| compound | space group | observed | theory | result |
|---|---|---|---|---|
| triclinic Sr2MoO5 | P1 | - | DFT (r2SCAN) | mean Bader basin volume (Sr) 17.6 Å³; mean Bader basin volume (Mo) 10.2 Å³; mean Bader basin volume (O) 17.2 Å³ |
| rhombohedral UHSBr | R3m | - | r2SCAN+rVV10 | sizes of spin moments (with spin-orbit coupling, U) 1.51 μB; net spin moment (with spin-orbit coupling) 1.88 μB per formula unit |
| monoclinic ScIrO4 | P2_1/c | - | r2SCAN+SOC | orbital moments (spins along [0.40 0 1], Ir) 0.139 μB; orbital moments (spins along [4 0 −1], Ir) 0.017 μB |
| Na2ScPaSe4 | P2/m | - | DFT (r2SCAN) | formation energy -1.66 eV/atom |
| rhombohedral SrMgSbI | R-3m | - | r2SCAN+rVV10 | bulk over shear modulus 1.72; longitudinal sound speed 3.09 km/s; transverse sound speed 1.77 km/s; mean sound speed 1.96 km/s; Debye temperature 178 K; minimum lattice thermal conductivity 0.34 W/(m K) |
| YbRu2Si2 | I4/mmm | - | DFT (r2SCAN) | states at the Fermi level 1.16 per eV per atom |
| orthorhombic bismuth indate | Pna2_1 | - | r2SCAN+SOC | valence spin splitting 0.00 meV; conduction spin splitting 29 meV |
| orthorhombic Na2Pd3O4 | Immm | density 6.49 g/cm³ (orthorhombic, X-ray density, X-ray diffraction) | DFT (r2SCAN) | shear modulus 37.4 GPa; Young's modulus 101 GPa; Poisson ratio 0.35; density 6.49 g/cm³; hydrostatic bulk modulus 97.9 GPa; universal anisotropy index 4.9 |